Computed values

compound  space group  functional  surface energy [J/m²]
(001)-oriented Zr3N3Br2Cl surface  C2/m, No. 12  r2SCAN+rVV10  0.13